[DFT (PBEsol)] hexagonal Ru₃Zn (space group P6̄m2, hexagonal), +2% biaxial strain in the (10-10) plane, other dimensions held: frequency of the lowest Γ-point optical mode (negative values denote imaginary frequencies) = 85.65 cm^-1